Q: What does DFT-r2SCAN give for monoclinic Zr₅ThC₅N (P2₁/m)?
A: The density ρ is 7.59 g/cm3, the atomisation energy per atom is 7.49 eV per atom and the DOS at the Fermi level is 0.137 per eV per atom.

Task: estimate the DFT-r2SCAN result for LuScTi4Ni8Pd10 (P4/mmm).
Answer: density ρ 9.77 g/cm3, E_compound − E_competing phases 101 meV per atom, atomisation energy per atom 4.94 eV per atom and DOS at the Fermi level 0.27 per eV per atom

Q: What does r2SCAN+U give for cubic Mo₂Ca₃Si₃O₁₂ (Ia3̄d)?
A: The density ρ is 4.22 g/cm3 and the E_compound − E_competing phases is -39 meV per atom.

Task: estimate the DFT-r2SCAN result for Al3RuO6 (R-3).
Answer: density ρ 5.10 g/cm3, E_compound − E_competing phases 77 meV per atom and atomisation energy per atom 6.08 eV per atom

Task: estimate the r2SCAN+U result for triclinic Mo₁₆Mg₇LiO₃₂ (P1).
Answer: density ρ 5.47 g/cm3 and E_compound − E_competing phases 10 meV per atom

Task: estimate the r2SCAN+rVV10 result for tetragonal SnSc₄Se₃ (P4/nmm).
Answer: density ρ 5.18 g/cm3, atomisation energy per atom 5.06 eV per atom and DOS at the Fermi level 0.493 per eV per atom

Task: estimate the DFT-r2SCAN result for Cr5Se8 (C2/m).
Answer: density ρ 5.28 g/cm3, E_compound − E_competing phases 46 meV per atom, atomisation energy per atom 3.65 eV per atom and DOS at the Fermi level 0.24 per eV per atom

Q: What does DFT-r2SCAN give for hexagonal Ni₂Co₃Ge₃B (P6₃/mcm)?
A: The density ρ is 8.60 g/cm3, the E_compound − E_competing phases is 155 meV per atom, the atomisation energy per atom is 4.64 eV per atom and the DOS at the Fermi level is 0.26 per eV per atom.